{"formula": "monoclinic Ag₂CdSiSTe₃", "sg": "Cm, #8", "case": "Cm order with 67% unlike pairs", "xc": "r2SCAN meta-GGA", "calculated Eg [eV]": 0.7}
{"formula": "Al7P2Bi3Sb2", "sg": "Cm", "xc": "PET-MAD-S 1.6 (machine-learned potential)", "atomic volume [Å³ per atom]": 28}
{"formula": "trigonal SrAlGeH", "sg": "P3m1, #156", "case": "+2% biaxial strain in the (10-10) plane", "xc": "rev-vdW-DF2", "atomic volume [Å³ per atom]": 20}
{"formula": "monoclinic MgZn₃Hg₂Te₆", "sg": "C2, #5", "xc": "DFT (PBEsol)", "CBM effective mass [mₑ]": 0.06}
{"formula": "tetragonal Nb₂TaAu₂", "sg": "I4/mmm, #139", "xc": "DFT (PBEsol)", "DOS near EF (about ±0.2 eV) [states/eV per atom]": 0.663, "Hill-averaged shear modulus GH [GPa]": 72.09, "modulus of elasticity (Hill average) [GPa]": 193.3, "elastic tensor component C11 [GPa]": 264.0, "elastic tensor component C12 [GPa]": 186.4, "elastic tensor component C13 [GPa]": 153.8}
{"formula": "rhombohedral CsNbCl₆", "sg": "R3̄m, #166", "xc": "DFT (PBEsol)", "remark": "without LO-TO splitting", "highest optical phonon frequency at Γ [cm^-1]": 364}
{"formula": "trigonal Ti₄TaCrB₄", "sg": "P3m1, #156", "case": "on the lattice of Ti4TaCrC4", "xc": "HISS", "calculated Eg [eV]": 0.0}
{"formula": "rhombohedral COSe", "sg": "R3m, #160", "case": "+3% biaxial strain in the (10-10) plane", "xc": "rVV10", "calculated lowest direct bandgap [eV]": 3.829}
{"formula": "monoclinic InGaAl₈As₄Sb₆", "sg": "Pm, #6", "xc": "TPSS", "calculated Eg [eV]": 0.2}
{"formula": "Ca4Cu8SiGeAs6", "sg": "I-42m", "xc": "HSE06 hybrid DFT", "DOS near EF (about ±0.4 eV) [states/eV per atom]": 0.213}
{"formula": "cubic Cs₂RbLaF₆", "sg": "Fm3̄m, #225", "xc": "r2SCAN meta-GGA", "calculated Eg [eV]": 6.5}
{"formula": "trigonal Cs₂LiCrH₆", "sg": "P3̄m1, #164", "case": "spins alternating (0001) planes", "xc": "ωB97X", "largest atomic spin magnetic moment [μ_B]": 2.925}
{"formula": "RuH3", "sg": "Pm-3m", "xc": "rMS-RPBEl", "DOS near EF (about ±0.2 eV) [states/eV per atom]": 0.345, "mean Fermi velocity ⟨vF⟩ [10⁵ m/s]": 5.832}
{"formula": "rhombohedral Ge₄SO₇", "sg": "R3, #146", "xc": "MACE-MPA-0 (machine-learned potential)", "elastic tensor component C44 [GPa]": 101.1, "Hill-averaged Poisson ratio": 0.341, "longitudinal sound speed in the polycrystalline material [km s⁻¹]": 6.812, "transverse elastic wave velocity in the polycrystal [km s⁻¹]": 3.344, "ΘD (elastic) [K]": 513.0}
{"formula": "orthorhombic TaMoCo₃Al₃", "sg": "Pmm2, #25", "xc": "r2SCAN meta-GGA", "DOS near EF (about ±0.2 eV) [states/eV per atom]": 0.474, "spin polarization near the Fermi level [%]": 11.82, "largest atomic spin magnetic moment [μ_B]": 1.890}
{"formula": "chalcopyrite AgAlSe₂", "sg": "I4̄2d, #122", "case": "+1% uniaxial strain along [001]", "xc": "MS0", "lowest photon energy hν with α ≥ 10 μm⁻¹ [eV]": 3.255, "power reflection coefficient at 589 nm [%]": 21.65, "refractive index at a wavelength of 589 nm": 2.734, "optical constant k at λ = 589 nm": 0.118, "refractive index at a wavelength of 193 nm": 2.546, "optical constant k at λ = 193 nm": 1.520, "experiment": "unstrained AgAlSe2 (chalcopyrite, I-42d): refractive index = 2.47"}
{"formula": "tetragonal NaAlSiTe₄", "sg": "I4̄, #82", "xc": "HSE06 hybrid DFT", "CBM effective mass [mₑ]": 2.25}
{"formula": "triclinic BaLi₂SiS₃Se", "sg": "P1, #1", "xc": "HSE06 hybrid DFT", "lowest photon energy hν with α ≥ 10 μm⁻¹ [eV]": 4.879, "power reflection coefficient at 589 nm [%]": 14.06, "refractive index at a wavelength of 589 nm": 2.200, "optical constant k at λ = 589 nm": 0.000, "refractive index at a wavelength of 193 nm": 2.747, "optical constant k at λ = 193 nm": 1.405}
{"formula": "Mg3SnSe2Te2", "sg": "P4/mmm", "xc": "AM05", "remark": "doubtful: it includes the strain energy of another functional's geometry", "ΔHf [eV/atom]": -0.8}
{"formula": "tetragonal HfTaGe", "sg": "P4/nmm, #129", "xc": "HSE06 hybrid DFT", "DOS near EF (about ±0.2 eV) [states/eV per atom]": 0.288}
{"formula": "trigonal SiSb₄Te₇", "sg": "P3̄m1, #164", "xc": "r2SCAN meta-GGA", "remark": "doubtful: the gap is so narrow that the bands may be inverted", "directionally averaged hole effective mass (harmonic mean) [mₑ]": 0.054}
{"formula": "Ca4SbBr5", "sg": "C2/m", "xc": "r2SCAN meta-GGA", "CBM effective mass [mₑ]": 0.48}
{"formula": "hexagonal ScV₂", "sg": "P6/mmm, #191", "case": "+2% biaxial strain in the (0001) plane", "xc": "PBEsol+DMFT", "largest long-lived d-shell local moment in the paramagnetic state [μ_B]": 0.385, "highest instantaneous on-site magnetic moment of the d electrons [μ_B]": 2.015, "quasiparticle mass enhancement": 1.373}
{"formula": "rhombohedral Pd₃Te₈", "sg": "R3̄, #148", "xc": "MACE-MPA-0 (machine-learned potential)", "remark": "without LO-TO splitting", "highest optical phonon frequency at Γ [cm^-1]": 152}